{"compound": "Y3O3Te", "space_group": "#148", "method": "r²SCAN", "formation energy [eV/atom]": -3.14}